Computed values

[transition-state theory on rev-vdW-DF2//r2SCAN+rVV10] OH-terminated amorphous Al2O3 (7.2 OH nm⁻²), reaction O-H* + SiMe2(C2H4CF3)(NMe2) → O-SiMe2(C2H4CF3)* + HNMe2 (SiMe2(C2H4CF3)(NMe2) = (dimethylamino)dimethyl(3,3,3-trifluoropropyl)silane), 1.11 nm² supercell, gas pressure 10 Pa (remark: not checked against measurements; one patch of a glass that a learned potential made; the slab has a lower form): Arrhenius activation energy of desorption of the gaseous product (250 °C) = 0.68 eV, log10 of the rate constant of desorption of the gaseous product in s⁻¹ (250 °C) = 10.5
[transition-state theory on ωB97M-V//r2SCAN+rVV10] amorphous SiO2 surface with 4.1 OH per nm², after Ru(cymene)(chd) adsorption via H transfer from O-H* to chd, giving O-Ru(cymene)(chd·H)*, reaction Ru(cymene)(chd·H)* + H2 → Ru(chd·H)(H2)* + cymene (with further changes of bonds), 1.45 nm² supercell, gas pressure 10 Pa (remark: not checked against measurements; one patch of a glass that a learned potential made; other bonds change too; the precursor's own reaction is doubtful; the slab has a lower form; with estimated vibrations): Arrhenius activation energy of desorption of the gaseous product (250 °C) = 0.89 eV, log10 of the rate constant of desorption of the gaseous product in s⁻¹ (250 °C) = 9.0
[transition-state theory on rev-vdW-DF2//r2SCAN+rVV10] amorphous HfO2 with 6.7 OH per nm², reaction [C6H6N]* + Hf(NO3)4 → NO3* + [C6H6N]Hf(NO3)3 at a full inhibitor layer of aniline (bound by aniline + OH* → C6H6N* + H2O; 4.2 per nm²), 1.19 nm² cell, gas at 10 Pa (remark: not checked against measurements; one patch of a glass that a learned potential made; with estimated vibrations): Arrhenius activation energy of desorption of the gaseous product (250 °C) = 1.38 eV, log10 of the rate constant of desorption of the gaseous product in s⁻¹ (250 °C) = 8.0
[transition-state theory on HSE06-D3(BJ)//r2SCAN+rVV10] wz-CoO(0001) with 5.7 bridging OH nm⁻², as a model of the native oxide on cobalt, reaction C6H11O* + H* → C6H12O at a full inhibitor layer of 3-hexyne (bound by hexyne + H* → C6H11*; 2.8 per nm²), 1.40 nm² supercell (remark: r2SCAN+rVV10 missed its lab check on layers' densities and losses): Arrhenius activation energy of desorption of the gaseous product (250 °C) = 0.80 eV, log10 of the rate constant of desorption of the gaseous product in s⁻¹ (250 °C) = 10.8
[transition-state theory on optB88-vdW//r2SCAN+rVV10] amorphous MoO3, OH coverage 4.1 nm⁻² (native MoOx model), reaction Mo(C6H6)2 → C12H11Mo* + H* (by C-H scission, and then H2O leaves to the gas, taking the surface's OH with it), 1.46 nm² supercell, gas pressure 10 Pa (remark: not checked against measurements; a structure isn't fully relaxed; one patch of a glass that a learned potential made; other bonds change too; the path was followed in a higher electronic state): Arrhenius activation energy of desorption of the gaseous product (250 °C) = 0.80 eV, log10 of the rate constant of desorption of the gaseous product in s⁻¹ (250 °C) = 9.2
[transition-state theory on r2SCAN+rVV10] a-Si3N4 slab terminated by NH2 (4.3 nm⁻²) and NH (4.3 nm⁻²), reaction C4H7O2* + H2O → nPrCOOH + OH* at a full inhibitor layer of butanoic acid (bound by nPrCOOH + NH2* → C4H7O2* + NH3; 4.3 per nm²), 1.16 nm² supercell, gas pressure 10 Pa (remark: this method missed its lab check on layers' densities and losses; its edge-sharing tetrahedra may be unusually reactive; one patch of a glass that a learned potential made; the slab has a lower form; with estimated vibrations): Arrhenius activation energy of desorption of the gaseous product (250 °C) = 0.50 eV, log10 of the prefactor of desorption of the gaseous product in s⁻¹ (250 °C) = 17.6, log10 of the rate constant of desorption of the gaseous product in s⁻¹ (250 °C) = 12.7
[transition-state theory on rev-vdW-DF2//r2SCAN+rVV10] W native oxide, modeled as a-WO3 with 4.1 OH/nm², reaction O-H* + HfCl4 → O-HfCl3* + HCl at a full inhibitor layer of trimethoxy(propyl)silane (bound by Si(nPr)(OMe)3 + H* → SiC5H13O2* + CH4O; 2.0 per nm²), less one molecule per cell,, 1.46 nm² supercell, gas pressure 10 Pa (remark: not checked against measurements; one patch of a glass that a learned potential made; other bonds change too; with estimated vibrations): Arrhenius activation energy of desorption of the gaseous product (250 °C) = 0.32 eV, log10 of the rate constant of desorption of the gaseous product in s⁻¹ (250 °C) = 12.8
[transition-state theory on rev-vdW-DF2//r2SCAN+rVV10] amorphous Si2N2O (1.7 NH2/nm², 3.4 OH/nm², 3.4 NH/nm²), reaction O-H* + RuCp2 → O-Ru(C5H5)* + CpH (RuCp2 = bis(cyclopentadienyl)ruthenium), 1.18 nm² supercell, gas pressure 10 Pa (remark: not checked against measurements; its edge-sharing tetrahedra may be unusually reactive; one patch of a glass that a learned potential made; the slab has a lower form): Arrhenius activation energy of desorption of the gaseous product (250 °C) = 1.47 eV, log10 of the rate constant of desorption of the gaseous product in s⁻¹ (250 °C) = 4.8
[transition-state theory on optB88-vdW//r2SCAN+rVV10] clean (111) facet of Cu, reaction C4H11O3Si* + H2O → Si(nBu)(OH)3 + OH* at a full inhibitor layer of butyltrihydroxysilane (bound by Si(nBu)(OH)3 → SiC4H11O3* + ½ H2; 5.4 per nm²), 1.48 nm² supercell, gas pressure 10 Pa (remark: r2SCAN+rVV10 missed its lab check on layers' densities and losses): Arrhenius activation energy of desorption of the gaseous product (250 °C) = 1.19 eV, log10 of the rate constant of desorption of the gaseous product in s⁻¹ (250 °C) = 9.9
[transition-state theory on r2SCAN+rVV10] Si(100)-(2×1), with one OH and one H on each dimer, and every OH on the same side of the row, reaction O-H* + MoCl5 → O-MoCl4* + HCl, 1.18 nm² cell, gas at 10 Pa (remark: not checked against measurements; a lower, reacted state exists; other bonds change too): Arrhenius activation energy of desorption of the gaseous product (250 °C) = 0.24 eV, log10 of the prefactor of desorption of the gaseous product in s⁻¹ (250 °C) = 14.6, log10 of the rate constant of desorption of the gaseous product in s⁻¹ (250 °C) = 12.3
[transition-state theory on r2SCAN+rVV10] hydroxylated wurtzite ZnO(0001), with 5.6 bridging OH per nm², reaction O-H* + Ru(EtCp)2 → O-Ru(EtCp)* + EtCpH (Ru(EtCp)2 = bis(ethylcyclopentadienyl)ruthenium), 1.08 nm² cell, gas at 10 Pa (remark: not checked against measurements; the polar slab has an unscreened field): Arrhenius activation energy of desorption of the gaseous product (250 °C) = 1.10 eV, log10 of the prefactor of desorption of the gaseous product in s⁻¹ (250 °C) = 18.7, log10 of the rate constant of desorption of the gaseous product in s⁻¹ (250 °C) = 8.1
[transition-state theory on rev-vdW-DF2//r2SCAN+rVV10] bare TiN(100), reaction [CH3O]* + Ru(PhEt)(Et-chd) → [CH3O]Ru(PhEt)* + Et-chd (Ru(PhEt)(Et-chd) = (1-ethyl-1,4-cyclohexadiene)(ethylbenzene)ruthenium) at a full inhibitor layer of trimethoxy(propyl)silane (bound by Si(nPr)(OMe)3 → SiC5H13O2* + CH3O*; 1.7 per nm²), 1.78 nm² cell, gas at 10 Pa (remark: not checked against measurements; a spectator ligand has slipped on or left its metal; the separated products may be too high; with estimated vibrations): Arrhenius activation energy of desorption of the gaseous product (250 °C) = 0.68 eV, log10 of the rate constant of desorption of the gaseous product in s⁻¹ (250 °C) = 12.1